Computed values

crystal  space group  method  result
C16H12FeO2Se  P-1  r2SCAN+rVV10  energy offset between the first and second valence bands 0.01 eV
BaZnS2  Pnma  r2SCAN+rVV10  pressure derivative of the band gap -83.5 meV/GPa; theoretical band gap volume deformation potential 4.52 eV; theoretical volume deformation potential of the minimum direct band gap 4.52 eV; incompressibility K 54.1 GPa
MgZnSe2  Pmc21  r2SCAN+rVV10  energy offset between the first and second valence bands 0.00 eV
Cs3K2UO6  C2/m  r2SCAN  N(E_F) with SOC 0.47 per eV per atom